Computed values

PET-MAD-S 1.6 (machine-learned potential) run on rhombohedral ordered InP₀.₅Sb₀.₅ (R3m) finished: compression modulus = 52 GPa
PBEsol run on V5Pd (Cmmm) finished: compression modulus = 207 GPa
HSE06 run on trigonal As2 Li3 Y1 (P3̄m1) finished: compression modulus = 59 GPa
PBEsol run on orthorhombic Cu2 La1 Y1 (Amm2) finished: compression modulus = 62 GPa
PBEsol run on trigonal Ca1 Se3 Sr2 (P3̄m1) finished: compression modulus = 48 GPa
PBEsol run on trigonal Ca2 Ge1 Se3 (P3̄m1) finished: compression modulus = 56 GPa
PBEsol run on cubic N1 Pd1 V3 (Pm3̄m) finished: compression modulus = 253 GPa
PBEsol run on tetragonal Hf1 Mg1 Ti2 (P4/mmm) finished: compression modulus = 93 GPa
PBEsol run on monoclinic O7 Sb2 Zn2 (C2/c) finished: compression modulus = 59 GPa
PET-OMat-S (machine-learned potential) run on tetragonal Ga1 Ir2 Ta1 (P4/mmm) finished: compression modulus = 241 GPa
rVV10 run on monoclinic ordered In₀.₅Ga₀.₅S₀.₅Se₀.₅ (C2/m) finished: compression modulus = 27 GPa
HSE06 run on tetragonal Hf1 O4 Ta1 (I4₁md) finished: compression modulus = 251 GPa